With rev-vdW-DF2, we obtain for F/NiSi2(111) (Si-terminated surface) (weakest-bound of 3 F_ads per cell (5.9 nm⁻²), lowest-energy site, the rest coadsorbed) an imaginary vibrational frequency of F in the fixed host (lowest of three modes) of 23 cm⁻¹, an intermediate frequency among the three frozen-host vibrational modes of the fluorine atom of 77 1/cm and a highest of the three vibrational frequencies of F (host atoms fixed) of 624 1/cm.